First-principles data

formula & space group & case & functional & remark & ΔE$_{sub}$ [eV] \\
\hline
Zr2Pt3S2Se8 & P-3m1 & P substituting for S, 1 in 6 & MACE-MPA-0 (machine-learned potential) & doubtful: it includes the strain energy of another functional's geometry & 1.84 \\
ordered NbAs$_{0.25}$P$_{0.75}$ & #9 & Ge substitutional on P (Ge$_\text{P}$) (site 2 of 3), 1 in 12 & DFT (PBEsol) & doubtful: it includes the strain energy of another functional's geometry & 1.61 \\